{"compound": "rock salt indium arsenide", "system": "Pb_In defect, 1 out of 16", "method": "LDA", "electronic density of states near the Fermi level (within about 0.4 eV) [states/eV per atom]": 0.528}
{"compound": "LaLuO3", "space_group": "P63/mmc", "method": "SevenNet-l3i5 (machine-learned potential)", "average volume per atom [A^3/atom]": 16.2}
{"compound": "La-Sc compound La2Sc", "space_group": "R32, No. 155", "system": "(10-10) surface plane, 5.3 Å thick", "method": "BEEF-vdW", "remark": "doubtful: it includes the strain energy of another functional's geometry", "surface formation energy [J m-2]": 0.89}
{"compound": "Li2HPS4", "space_group": "P1, No. 1", "method": "PBEsol", "static dielectric constant": 8.4}
{"compound": "monoclinic gallium oxide", "system": "Hf_Ga defect (6-fold site), 1 out of 12", "method": "PBEsol", "energy of substitution [eV]": -2.68}
{"compound": "Ca2BN2F", "space_group": "Pnma", "system": "(001) surface, 5.0 Å film", "method": "PBEsol", "ionization potential [eV]": 3.56}
{"compound": "Sc-Ag compound ScAg5", "space_group": "F-43m, No. 216", "method": "r²SCAN", "formation energy per atom [eV atom⁻¹]": -0.04}
{"compound": "La-Y-Al compound LaY4Al2", "space_group": "R-3m, No. 166", "system": "(10-11) surface plane, 13.5 Å thick", "method": "PBEsol", "electronic density of states near the Fermi level (within about 0.2 eV) [states/eV per atom]": 1.478}
{"compound": "titanium dioxide", "space_group": "P6222, No. 180", "method": "PBEsol", "unit-cell edge length a [angstrom]": 5.713, "c-axis lattice parameter [angstrom]": 6.275, "density [g/cm^3]": 2.243, "average nearest-neighbor distance [angstrom]": 1.808, "mean interatomic distance between titanium and its 4 nearest neighbouring atoms [angstrom]": 1.808, "observed": "TiO2 (rutile, P42/mnm): density = 4.2 g/cm³"}
{"compound": "Sc5SbTe5", "space_group": "P-1, No. 2", "system": "v_Te (q = 0) defect (site 3 of 3), supercell size: 33 atoms", "method": "PBEsol", "electronic density of states near the Fermi level (within about 0.4 eV) [states/eV per atom]": 0.497}
{"compound": "Co-Ni-Ag-Al compound CoNi3Ag2Al6", "space_group": "I4mm, No. 107", "method": "PBEsol+SOC", "remark": "doubtful: it includes the strain energy of another functional's geometry", "mixing enthalpy with respect to P4/mmm Co2AgAl3 and P4/mmm Ni2AgAl3 [meV atom⁻¹]": 5.829}
{"compound": "Mg-Hf-Al compound MgHf12Al3", "space_group": "P4/mmm, No. 123", "method": "PBEsol", "electronic density of states near the Fermi level (within about 0.4 eV) [states/eV per atom]": 0.782}
{"compound": "Ni-Au compound NiAu7", "space_group": "Fm-3m, No. 225", "system": "In_Au defect (next to 10 Au and 2 Ni), 1 out of 28", "method": "MS-PBEl", "remark": "doubtful: it includes the strain energy of another functional's geometry", "energy of substitution [eV]": -0.66}
{"compound": "W-Mo-Ir-Cu compound W5MoIr5Cu", "space_group": "Pm, No. 6", "system": "Ta_W defect (site 5 of 5), 1 out of 10", "method": "HSE06", "energy of substitution [eV]": -0.73}
{"compound": "TiRh2Sn", "space_group": "I4/mmm", "system": "Mn substituting for Ti, 1 in 8", "method": "LDA", "remark": "doubtful: it includes the strain energy of another functional's geometry", "energy of substitution [eV]": 1.96}
{"compound": "Sc3TlB (scandium thallium boride)", "space_group": "R-3m, No. 166", "method": "r2SCAN+D3(BJ)", "electronic density of states near the Fermi level (within about 0.4 eV) [states/eV per atom]": 0.855}
{"compound": "Na2Pb2S3 (sodium lead sulfide)", "space_group": "C2/m, No. 12", "method": "r²SCAN", "formation energy per atom [eV atom⁻¹]": -0.92}
{"compound": "Pt-Ni compound PtNi5", "space_group": "P-3m1, No. 164", "system": "(10-10) surface plane, 4.4 Å thick", "method": "PBEsol+DMFT", "largest persistent d-electron local moment in the paramagnet [Bohr magnetons]": 0.811, "largest equal-time local magnetic moment of any d shell [Bohr magnetons]": 1.055, "effective mass enhancement": 3.896}
{"compound": "Cu4Zn2TiGeS8", "space_group": "Pm, No. 6", "method": "HSE06", "formation energy per atom [eV atom⁻¹]": -0.72}
{"compound": "Pb2Si7Ge", "space_group": "Cm, No. 8", "method": "r²SCAN", "formation energy per atom [eV atom⁻¹]": 0.21}
{"compound": "tetragonal copper cadmium germanium selenide", "system": "Ca_Cu defect, 1 out of 8", "method": "r²SCAN", "calculated max. energy gap near EF [eV]": 0.427, "calculated E_LUMO − E_HOMO [eV]": 0.000, "observed": "undoped Cu2CdGeSe4 (α, stannite type, I-42m): band gap = 1.2 eV"}
{"compound": "NaAg2Cl3 (sodium silver chloride)", "space_group": "I4/mmm, No. 139", "system": "(001) surface plane, 16.4 Å thick", "method": "r2SCAN-L", "electron affinity (EA) [eV]": 3.98}
{"compound": "chromium gallium carbide MAX phase", "space_group": "P63/mmc, No. 194", "system": "Zr_Ga defect, with 12.5% zirconium", "method": "r²SCAN", "unit-cell edge length a [angstrom]": 2.850, "c-axis lattice parameter [angstrom]": 12.62, "average nearest-neighbor distance at the 12-coordinate dopant site [angstrom]": 2.801, "change in cell volume per atom [%]": 1.927}
{"compound": "RaFAt", "space_group": "P4/nmm, No. 129", "method": "HSE06", "calculated bandgap energy [eV]": 4.02}
{"compound": "CaMgCu2P2 (calcium magnesium copper phosphide)", "space_group": "P-3m1, No. 164", "system": "(11-20) surface plane, 7.9 Å thick", "method": "r²SCAN", "ionization potential [eV]": 3.49}
{"compound": "NbWS2Se2", "space_group": "Cm, No. 8", "method": "r2SCAN+D3(BJ)", "electronic density of states near the Fermi level (within about 0.4 eV) [states/eV per atom]": 0.386}
{"compound": "Mg-Co-Zn compound MgCo6Zn6", "space_group": "Immm, No. 71", "method": "r²SCAN", "unit-cell edge length a [angstrom]": 4.838, "unit-cell edge length b [angstrom]": 8.381, "c-axis lattice parameter [angstrom]": 8.442}
{"compound": "Ba2Mn3As2O2", "space_group": "I4/mmm, No. 139", "system": "(100) surface plane, 7.8 Å thick", "method": "PBEsol", "remark": "not the ground state", "calculated bandgap energy [eV]": 0.00}
{"compound": "InGa2Te2Se", "space_group": "Cm, No. 8", "system": "2D sheet, 1-layer slab", "method": "PET-MAD-S 1.6+D3(BJ) (machine-learned potential)", "cleavage energy Ecl [J m-2]": 0.27}
{"compound": "Ba-Ca compound BaCa", "space_group": "R-3m, No. 166", "system": "Kr_i (q = 0) defect, 32-atom cell, Ca-rich growth conditions", "method": "r²SCAN", "defect formation energy [eV]": 1.75}
{"compound": "Ti3Se5 (titanium selenide)", "space_group": "P-1, No. 2", "system": "v_Ti (q = 0) defect (site 3 of 4), supercell size: 32 atoms", "method": "PBEsol", "electronic density of states near the Fermi level (within about 0.4 eV) [states/eV per atom]": 0.508}
{"compound": "YbMnSb2 (ytterbium manganese antimonide)", "space_group": "P4/nmm, No. 129", "system": "v_Sb (q = 0) defect (8-fold site), supercell size: 32 atoms", "method": "HSE06", "remark": "4f levels left out", "calculated E_LUMO − E_HOMO [eV]": 0.000}